Calculated properties

When bis(ethylcyclopentadienyl)ruthenium adsorbed on a full inhibitor layer of pyridine (bound by pyridine → C5H4N* + ½ H2; 4.7 per nm²), less one molecule per cell, on bare Cu(111) (1.48 nm² cell) is calculated with r2SCAN+rVV10, the nearest-neighbour distance from the molecule's Ru to inhibitor H is 3.03 Å, the elevation of the precursor's Ru above the highest non-hydrogen atom of the undisturbed layer is 2.7 Å and the net Bader charge of the adsorbed molecule is -0.01 e.